Simulation summary

| Formula | Space group | Theory | Result |
|---|---|---|---|
| monoclinic Zr6Ir2N | P21/c | r2SCAN meta-GGA | n(Zr 4d) per atom summed over filled states 2.9; centre of gravity of the occupied Zr 4d states with respect to the Fermi energy -2.26 eV; n(Ir 5d) per atom summed over filled states 7.9; centre of gravity of the occupied Ir 5d states with respect to the Fermi energy -3.46 eV; n(N 2p) per atom summed over filled states 4.1; centre of gravity of the occupied N 2p states with respect to the Fermi energy -4.96 eV |
| hexagonal K6WP4 | P63mc | r²SCAN+rVV10 shifted to the HSE06 gap | theoretical absorption onset relative to the band gap 0.17 eV; photon energy hν at the 10 per micron onset of direct absorption 2.27 eV; α_dir(589 nm) 7.2 per μm; η_max of an ideal 0.5 μm thick solar cell (direct transitions only) 24.4 % |
| orthorhombic Sc3RhIn2GaGe2 | Amm2 | r2SCAN meta-GGA | cell volume per atom 19 Å3/atom |
| tetragonal MnRuAl2 | P4/mmm | r2SCAN meta-GGA | Mn 3d PDOS at E_F (states/eV/Mn atom) 0.34; Ru 4d PDOS at E_F (states/eV/Ru atom) 0.29; Al 3p PDOS at E_F (states/eV/Al atom) 0.088 |